We ran DFT (PBEsol) on C1 Ge1 Si6 Sn4 in P1 (-1% isotropic strain within the (010) plane) and found that its volume is 22 Å³/atom. When Fe1 Pd4 in I4/m (↑↑ spin arrangement) is calculated with DFT-LDA, the magnetic moment is 0.9 Bohr magnetons per atom. We ran DFT-LDA on rock-salt scandium antimonide and found that its density of states N(E) averaged over approximately EF ± 0.2 eV is 0.185 states/eV per atom and its mean Fermi velocity ⟨vF⟩ is 6.872 10⁵ m/s. When Nb2PtCo3 in R-3m (+2% uniaxial strain along [1-100]) is calculated with r2SCAN meta-GGA, the ⟨ε⊥⟩ is -0.582 %. When Lu2 Mg1 O4 in Cmce is calculated with mBEEF, the theoretical direct band gap is 4.539 eV. When Cu3 Na3 P2 S8 in P1 is calculated with HSE06 hybrid DFT, the theoretical direct band gap is 3.408 eV. When Pd9Ni2Au in P4/mmm (at 9 GPa) is calculated with r2SCAN meta-GGA, the density of states N(E) averaged over approximately EF ± 0.4 eV is 1.159 states/eV per atom, the degree of spin polarisation around EF is -46.73 % and the largest atomic spin magnetic moment is 1.009 μ_B. When C3 In1 N6 Sc1 in Cm (constrained to the YScC3N6 lattice) is calculated with DFT (PBEsol), the 50th-percentile optical transition energy is 5.500 eV. When ordered WSe0.25Te1.75 in Pm (ε = +2.4% along [100], all other strain components zero) is calculated with rev-vdW-DF2, the hole effective mass (harmonic mean over directions) is 1.299 m₀ and the uniaxial stress (tension positive) is 3.078 GPa. When SrF2 (strontium fluoride) in P4/nmm is calculated with HISS, the theoretical VBM–CBM gap is 9.9 eV. We ran DFT (PBEsol) on Ba3 O9 Ti2 Zr1 in Amm2 (-0.5% isotropic strain within the (001) plane) and found that its strain energy per atom is 0.877 meV atom⁻¹ and its average in-plane stress (tensile positive) is -1.806 GPa. We ran rSCAN on NbS in P63/mmc (started as wurtzite) and found that its mean Fermi velocity ⟨vF⟩ is 3.709 10⁵ m/s.